Simulation summary

HSE06 gives H_i-Mg_Ti in anatase (TiO2) (charge 0, spin 1/2, about Cs symmetry, nucleus: Ti with 6 O at 1.84 to 2.06 Å, 2.06 Å from the atom with the most spin, the lower in isotropic coupling's size of 2 such) (remark: this charge is never the stable one) an isotropic part of the ⁴⁷Ti hyperfine tensor of 3.35 MHz, an axial component of the ⁴⁷Ti hyperfine tensor, (A∥ − a_iso)/2 of -0.19 MHz, an e²qQ/h of ⁴⁷Ti of 17.1 MHz, a nuclear quadrupole coupling asymmetry η of 0.47, an integrated spin magnetization in the atom's Voronoi volume of -0.022 electrons and an integrated s spin density inside the atomic PAW sphere of -0.001 electrons.
DD-PBE0 on HSE06 geometries predicts that Ag_Ti in tetragonal SrTiO3 (I4/mcm) (charge -1, spin 1, about C1 symmetry, nucleus: Ti with 6 O at 1.88 to 2.05 Å, 3.93 Å from the atom with the most spin, mean of 2 alike) (remark: hardly checked against measurements for such a metal; some of the distortion may be the host's own) has an isotropic part of the ⁴⁷Ti hyperfine tensor of -4.70 MHz and an axial component of the ⁴⁷Ti hyperfine tensor, (A∥ − a_iso)/2 of -1.11 MHz.
HSE06 gives N_i-Ti_Si in 4H-SiC (4H polytype, charge +2, spin 1/2, on the quasi-cubic site of Si, about Cs symmetry, nucleus: Ti with 5 C at 1.96 to 2.79 Å, 1 N at 2.15 Å and 2 Si at 2.64 Å, part of the defect, 2.15 Å from the atom with the most spin) (remark: transition-metal guests' couplings missed their lab check) an isotropic part of the ⁴⁷Ti hyperfine tensor of 1.55 MHz and an axial component of the ⁴⁷Ti hyperfine tensor, (A∥ − a_iso)/2 of 0.48 MHz.
PBEsol on HSE06 geometries predicts that Lu on Hf's site next to Ti on Hf's site in monoclinic HfO2 (P21/c) (charge +2, spin 3/2, about C1 symmetry, nucleus: Ti with 7 O at 1.83 to 2.21 Å, part of the defect, 2.12 Å from the atom with the most spin) (remark: transition-metal guests' couplings missed their lab check; much of the isotropic part may be the PAW potential's error; the orbital term is left out, and may be large) has an isotropic part of the ⁴⁷Ti hyperfine tensor of 1.64 MHz.
HSE06 predicts that V_Mg-Ti_Mg in MgO (Fm-3m) (charge +1, spin 1/2, about Cs symmetry, nucleus: Ti with 6 O at 1.87 to 2.11 Å, part of the defect, 4.57 Å from the atom with the most spin) (remark: transition-metal guests' couplings missed their lab check; HSE06, which gave the structure, may spread the hole too far) has an isotropic part of the ⁴⁷Ti hyperfine tensor of -0.02 MHz and an axial component of the ⁴⁷Ti hyperfine tensor, (A∥ − a_iso)/2 of -0.04 MHz.